First-principles data

compound & system & theory & remark & result \\
\hline
bare W(110) & reaction [C5H4N]* + HfI4 → I* + [C5H4N]HfI3* at a full inhibitor layer of pyridine (bound by pyridine → C5H4N* + ½ H2; 4.7 per nm²), 1.48 nm² cell & rev-vdW-DF2//r²SCAN+rVV10 & not checked against measurements & reaction energy (from the separated reactants to the adsorbed products) 1.23 eV \\
H-terminated Si(111) except at the reaction site & reaction H2O(g) → OH* + H* (dissociative adsorption) at two neighbouring top atoms (bare Si and bare Si), in-plane supercell area 1.15 nm² & r²SCAN+rVV10 & - & zero-point correction to the activation barrier (from the adsorbed state) -0.12 eV; zero-point correction to the transition-state energy (relative to the separated reactants) -0.04 eV; zero-point correction to the adsorption energy before reaction 0.08 eV; zero-point correction to the reaction energy (from the separated reactants to the product) 0.01 eV \\
reaction 2 MoOCl4(g) + 3/2 Si2H6(g) → Mo(s) + MoO2Cl2(g) + 3 SiCl2(g) + 9/2 H2(g) & - & rev-vdW-DF2 & this method missed its lab check, putting depositions too far uphill & electronic reaction energy 0.32 eV; reaction free energy with each gas at 1 bar (200 °C) -3.15 eV; reaction free energy with each gas at 1 bar (300 °C) -3.81 eV; reaction free energy with each gas at 1 bar (400 °C) -4.47 eV \\
reaction P(SH)(g) + e⁻ → P⁻(g) + SH(g) & - & PBE0-D3(BJ)//ωB97X-D3(BJ) & not checked against measurements; a ground state's spin is unsure & thermochemical threshold energy at 0 K 2.10 eV \\